Simulation summary

the bands' velocities (r²SCAN, with PBEsol's spin-orbit correction) predicts that Ta3Tc (P4/nmm) (spin-orbit: if heavy) has a plasma energy in r2SCAN, with any correction for spin-orbit coupling of 5.91 eV.
the bands' velocities (r²SCAN, with PBEsol's spin-orbit correction) gives Sc₈Sb₇Te (No. 225) (spin-orbit: if heavy) a plasma energy in r2SCAN, with any correction for spin-orbit coupling of 2.88 eV.
the bands' velocities (r²SCAN, with PBEsol's spin-orbit correction) gives Pd3AuSb6Te2 (R-3) a plasma energy in r2SCAN, with any correction for spin-orbit coupling of 3.62 eV.
the bands' velocities (r²SCAN, with PBEsol's spin-orbit correction) gives TiTaC₂ (No. 166) (spin-orbit: if heavy) a plasma energy in r2SCAN, with any correction for spin-orbit coupling of 6.33 eV.